We ran PBEsol on diffusion of the pair of substitutional P and a vacancy on Al sites along the Σ5 (210)[001] symmetric tilt grain boundary in L12 Al3Sc (remark: not checked against measurements) and found that its defect segregation energy, E_seg, from the Al3Sc bulk to the boundary (negative for attraction) is -1.63 eV.